First-principles data

Calculations on a Zr atom (bonded to 6 O at 1.96 to 2.52 Å; 1.8 Å from the defect's centre; 2.3 Å into the amorphous Hf0.5Zr0.5O2 from the interface) at an O vacancy (charge +2; 2.7 Å into the amorphous Hf0.5Zr0.5O2 from the interface) in a stack of a-Hf0.5Zr0.5O2 on a-SiO2 with PBEsol ΔSCF on HSE06 geometries (remark: atoms' shifts narrowly missed their lab check; one small model of the interface; includes a wider rearrangement of the stack; atoms move off their sites) yield a Zr 3d binding energy shift relative to the average inside the defect-free amorphous Hf0.5Zr0.5O2 of 0.44 eV, an initial-state contribution to the Zr 3d core-level shift relative to the mean line position inside defect-free amorphous Hf0.5Zr0.5O2 of 0.36 eV and a Zr 3d final-state shift, referenced to the mean peak position in the interior of the pristine amorphous Hf0.5Zr0.5O2 of 0.08 eV.